DFT results

At the LDA level, a rhombohedral-stacked MoSe$_2$ bilayer in the AbA BcB configuration (under 1 GPa of vertical compressive stress, atomic planes lettered upward, capitals mark anions) (remark: not checked against measurements) shows a valence band maximum with respect to the top-surface vacuum level of -5.243 eV and a conduction-band minimum (CBM) measured from the upper-surface vacuum level of -4.241 eV. According to HSE06 on r2SCAN+rVV10 geometries, a 3-layer stack of BN in Ab Ba Ab stacking (sites lettered from the bottom, anions in capitals) (remark: not checked against measurements) has a highest valence-band energy minus the top-side vacuum energy, at 0.93 of the way from the Γ point to the K point of -6.614 eV, a projected weight of the highest-energy valence band state on layer 1 from the bottom of 28 %, a projected weight of the highest-energy valence band state on layer 2 from the bottom of 44 %, a projected weight of the highest-energy valence band state on layer 3 from the bottom of 28 %, an energy of the conduction band bottom at M with the top-side vacuum level set to zero of -0.942 eV and a projected weight of the lowest-energy conduction band state on layer 1 from the bottom of 23 %. According to HSE06 on r2SCAN+rVV10 geometries, a rhombohedral-stacked MoS$_2$ bilayer in the AbA BcB configuration (in-plane lattice strained -1% along both axes, site letters run upward, cations lowercase and anions uppercase) (remark: not checked against measurements) has an E$_{VBM}$(Γ) − E$_{vac}$ (top side) of -6.057 eV, a projected weight of the highest-energy valence band state on layer 1 from the bottom of 47 %, a projected weight of the highest-energy valence band state on layer 2 from the bottom of 53 %, a conduction band minimum at K relative to the top vacuum level of -4.072 eV, a projected weight of the lowest-energy conduction band state on layer 1 from the bottom of 100 % and a projected weight of the lowest-energy conduction band state on layer 2 from the bottom of 0.00 %. At the HSE06 on r2SCAN+rVV10 geometries level, a 5-layer stack of WS2 in AbA BcB CbC BcB CaC stacking (atomic planes listed from the bottom, A/B/C for anions and a/b/c for cations) (remark: not checked against measurements) shows an E$_{VBM}$(Γ) − E$_{vac}$ (top side) of -5.581 eV, a projected weight of the highest-energy valence band state on layer 1 from the bottom of 4 %, a projected weight of the highest-energy valence band state on layer 2 from the bottom of 23 %, a projected weight of the highest-energy valence band state on layer 3 from the bottom of 36 %, a projected weight of the highest-energy valence band state on layer 4 from the bottom of 29 % and a projected weight of the highest-energy valence band state on layer 5 from the bottom of 8 %. According to optB86b-vdW, a rhombohedral-stacked WSe$_2$ bilayer in the AbA BcB configuration (in-plane lattice strained -1% along both axes, site letters run upward, cations lowercase and anions uppercase) (remark: not checked against measurements) has a valence band maximum with respect to the top-surface vacuum level of -5.229 eV and a conduction-band minimum (CBM) measured from the upper-surface vacuum level of -3.864 eV.